{"formula": "Si18BC16N", "sg": "No. 6", "xc": "DFT (r2SCAN)", "compression modulus [GPa]": 221}